Calculated properties

| Compound | Space group | Functional | V/N [Å3/atom] |
|---|---|---|---|
| C4 Hg1 N4 S1 Se3 Zn1 | #1 | PBEsol | 21.8 |